DFT results

According to r²SCAN, VNi4Ge [C2/m, No. 12] (remark: metallic, and in good metals electrons carry most of the heat) has a B/G ratio of 2.93, a vl of 6.01 km/s, a shear wave velocity of 2.91 km/s, a mean sound velocity vm of 3.27 km/s, a ΘD of 434 K and a minimum lattice thermal conductivity of 1.3 W/m-K.